Simulation summary

compound	symmetry	functional	formation energy from the elements [eV atom⁻¹]
BaCa3Se4	Pm-3m	r2SCAN meta-GGA	-2.24